First-principles data

Formula  Space group  Method  Result
cubic Co2AuTe4  Fd-3m  r²SCAN  nearest neighbours (Co–Te) 2.56 Å; nearest neighbours (Au–Te) 2.67 Å
monoclinic TlNpBr5  C2/c  r2SCAN+U  nearest neighbours (Np–Br) 2.71 Å; nearest neighbours (Tl–Br) 3.30 Å